Calculated properties

Calculations on ZnLaAsN [P6_3mc, no. 186] with r²SCAN yield an optical absorption per unit volume of a small spherical particle in water between 400 and 700 nm of 16 μm²/μm³ and an optical absorption per unit volume of a small spherical particle in water between 700 and 1350 nm of 11 μm²/μm³.
With r²SCAN+rVV10, we obtain for PuPbLi2Br8 [P-1, no. 2] a closest Li–Br contact distance of 2.49 angstrom, a closest Pu–Br contact distance of 2.72 angstrom and a closest Pb–Br contact distance of 2.97 angstrom.
Calculations on BaAg2SiSeS3 [Cm] with r²SCAN yield a crystal density of 4.84 g/cm^3.
Calculations on La5AlSe4 [I4/m] with r²SCAN+rVV10 yield an interband ε_2 averaged over 800–2500 nm of 18.
Calculations on MgPmTlBr6 [P-31c, no. 163] with r²SCAN+rVV10 shifted to the HSE06 gap (remark: 4f levels left out) yield an E_onset (direct absorption, α = 1/μm) of 4.68 eV, a calculated absorption onset relative to the band gap of 0.39 eV, an E_onset (direct absorption, α = 10/μm) of 4.83 eV, an absorption coefficient at 589 nm from direct transitions of 0.00 per μm and an ideal PCE at 0.5 μm absorber thickness (direct transitions only) of 0.0 %.
Calculations on Ag4Zn5 [I4/mmm] with r²SCAN yield a 4d-projected electron count per Ag site in the occupied bands of 9.9, a mean energy of the filled silver 4d states measured from the Fermi level of -5.35 eV, a 3d-projected electron count per Zn site in the occupied bands of 10 and a mean energy of the filled zinc 3d states measured from the Fermi level of -7.87 eV.
With r²SCAN, we obtain for Ga3Zn4AuBa2 [P-4m2, no. 115] an optical absorption per unit volume of a small spherical particle in water between 400 and 700 nm of 19 μm²/μm³ and an optical absorption per unit volume of a small spherical particle in water between 700 and 1350 nm of 5.3 μm²/μm³.
With r²SCAN, we obtain for Cd5Zr2Li [I4/mmm, no. 139] a product of resistivity and electron mean free path along the least favourable axis of 26.8 ×10⁻¹⁶ Ω m².
Calculations on NbInBi2O7 [Imma, no. 74] with r²SCAN yield a V_zz(In) of 11.9 ×10²¹ V/m², a quadrupole asymmetry parameter for indium of 0.62, an In NQCC (absolute value) of 222 MHz, a highest ν_NQR(In) of 35.8 MHz, a V_zz(Nb) of 8.25 ×10²¹ V/m² and a quadrupole asymmetry parameter for niobium of 0.02.
With HSE, we obtain for PaGa2Cl8 [C2/m, no. 12] a calculated band gap of 3.1 eV.
With r²SCAN, we obtain for Pd3Ni [Pmm2, no. 25] a crystal density of 11.1 g/cm^3.
With r²SCAN, we obtain for K5ClF4 [R-3m, no. 166] a V_zz(Cl) of 2.94 ×10²¹ V/m², a quadrupole asymmetry parameter for chlorine of 0.00, a Cl NQCC (absolute value) of 5.81 MHz and a highest ν_NQR(Cl) of 2.90 MHz.
With r²SCAN, we obtain for Ir6Ga3Sn2B2 [P-62m] an ε′(633 nm) of -0.28 and an Im(ε) at 633 nm of 17.
With r²SCAN+rVV10, we obtain for the Mössbauer hyperfine parameters of 119Sn in Sn2CrInCl8 [P-1, no. 2] a tin isomer shift referenced to SnO2 or CaSnO3 of 4.00 mm/s, an electric quadrupole splitting at the tin nucleus of 0.73 mm/s, a V_zz(Sn) of -8.68 ×10²¹ V/m² and a quadrupole asymmetry parameter for tin of 0.22.
Calculations on ordered Ba0.5Sr0.5Pt4B [P6/mmm, no. 191] with r²SCAN yield an ω_p of 3.63 eV, a Fermi-surface rms average of v_F of 4.49 ×10⁵ m/s, a figure of merit ρ_0λ of 18.0 ×10⁻¹⁶ Ω m², a min. plasma freq. of 2.78 eV, a maximum plasma energy ħω_p of 4.91 eV and a resistivity × MFP along the best axis of 10.7 ×10⁻¹⁶ Ω m².
Calculations on Cs4As2O5 [Cm, no. 8] with r²SCAN+rVV10 shifted to the HSE06 gap yield a refractive index extrapolated to infinite wavelength of 1.79, an ion-clamped dielectric constant of 3.21, a real refractive index (589 nm) of 1.83, a double refraction at long wavelengths of 0.067, a birefringence (λ = 589 nm) of 0.085 and an Abbe number of 25.
With r²SCAN+rVV10 shifted to the HSE06 gap, we obtain for demicheleite-(Cl) (bismuth sulfochloride) a refractive index extrapolated to infinite wavelength of 2.68, an ion-clamped dielectric constant of 7.17, a real refractive index (589 nm) of 2.89, a double refraction at long wavelengths of 0.219, a birefringence (λ = 589 nm) of 0.273 and an E_onset (direct absorption, α = 1/μm) of 2.95 eV.
Calculations on TaCr2Hg2Se6 [C2/m, no. 12] with r²SCAN+rVV10 yield a closest Cr–Se contact distance of 2.52 angstrom, a closest Ta–Se contact distance of 2.57 angstrom and a closest Hg–Se contact distance of 3.23 angstrom.
With r²SCAN+rVV10, we obtain for CsZnGaAs2 [C2/m] a m*_h,b of 0.21 m₀, a hole band mass in a direction inclined at 4° to [100] of 3.9 m₀ and a m_h* (4° from c*) of 12 m₀.
Calculations on AgSr2F6 [Cmce, no. 64] with r²SCAN yield a second-order elastic constant C44 of 31.4 GPa, a second-order elastic constant C55 of 29.3 GPa and a second-order elastic constant C66 of 29.2 GPa.
With r²SCAN, we obtain for ordered Hf0.5Ti0.5GeO4 [I-4m2, no. 119] an electron mass m* in the basal (ab) plane of 3.8 m₀ and a m_e* along c of 13 m₀.
With HSE, we obtain for Pd9TiTe2 [P4/mmm, no. 123] a calculated band gap of 0.0 eV.
With r²SCAN, we obtain for GaNi6As [P4/mmm, no. 123] a Fermi-level density of states of 0.55 per eV per atom.
Calculations on In4CuPd [P4/mmm, no. 123] with r²SCAN yield an ε′(633 nm) of -10 and an Im(ε) at 633 nm of 20.